Calculated properties

| Compound | Symmetry | Case | Functional | Remark | Result |
|---|---|---|---|---|---|
| GaAs | F-43m, No. 216 | carbon replacing arsenic at the gallium core of the Lomer edge dislocation, Burgers vector 1/2⟨110⟩, line along ⟨110⟩, glide plane (001), core structure: 5/7 ring, one defect per 16.0 Å of line | HSE06 on r2SCAN geometries | not checked against measurements; includes the potential of a charged line, which depends on the cell; the crystal between the cell's cores is strongly sheared | charge transition level ε(+1/-1) at the dislocation core, relative to the bulk VBM 0.57 eV |
| Si | Fd-3m, No. 227 | substitutional In on the Si site at a perfect 60° dislocation, Burgers vector 1/2⟨110⟩, line along ⟨110⟩, glide plane (111), core structure: glide set, with a 5/7 ring and its core atoms paired along the line, one defect per 15.4 Å of line | r2SCAN meta-GGA | not checked against measurements | bulk defect level (0/-1) above E_v 0.07 eV |
| GaN | P6_3mc, No. 186 | manganese on the gallium sublattice at a threading mixed dislocation with b = 1/3⟨11-23⟩, slip vector 1/3⟨11-23⟩, slip plane (1-100), line sense [0001], minimum-energy core found, single defect in a cell 10.4 Å long along the line | HSE06 on r2SCAN geometries | not checked against measurements | bulk defect level (0/-1) above E_v 1.62 eV |
| SiC | P6_3mc, No. 186 | silicon interstitial at the 90-degree Si-core basal-plane Shockley partial, 4H polytype, Burgers vector 1/3⟨1-100⟩, line along ⟨11-20⟩, glide plane (0001), core structure: glide set, with the double-period reconstruction, one defect per 12.3 Å of line | r2SCAN meta-GGA | not checked against measurements | charge transition level ε(+2/+1) at the dislocation core, relative to the bulk VBM 0.92 eV; charge transition level ε(+1/0) at the dislocation core, relative to the bulk VBM 1.63 eV; charge transition level ε(0/-1) at the dislocation core, relative to the bulk VBM 2.15 eV; bulk defect level (+3/+2) above E_v 0.53 eV; bulk defect level (+2/0) above E_v 1.80 eV |
| Ge | Fd-3m, No. 227 | nickel replacing germanium at the Shockley partial of 30° character, Burgers vector 1/6⟨112⟩, line along ⟨110⟩, glide plane (111), core structure: glide set, with its core atoms paired along the line, one defect per 16.1 Å of line | r2SCAN meta-GGA | not checked against measurements | bulk defect level (0/-1) above E_v 0.09 eV |
| InP | F-43m, No. 216 | In substituting for P at the P-core 60° perfect dislocation, Burgers vector 1/2⟨110⟩, line along ⟨110⟩, glide plane (111), core structure: glide set, with a 5/7 ring and a single period, one defect per 16.7 Å of line | HSE06 on r2SCAN geometries | not checked against measurements; includes the potential of a charged line, which depends on the cell | charge transition level ε(+2/+1) at the dislocation core, relative to the bulk VBM 0.97 eV |
| AlN | P6_3mc, No. 186 | substitutional Fe on the Al site at a pure-edge threading dislocation (b = a), Burgers vector 1/3⟨11-20⟩, line along [0001], glide plane (1-100), core structure: 4 ring, one defect per 10.0 Å of line | r2SCAN meta-GGA | not checked against measurements | charge transition level ε(+1/0) at the dislocation core, relative to the bulk VBM 0.86 eV; charge transition level ε(0/-1) at the dislocation core, relative to the bulk VBM 1.98 eV; bulk defect level (+1/0) above E_v 0.34 eV; bulk defect level (0/-1) above E_v 3.10 eV |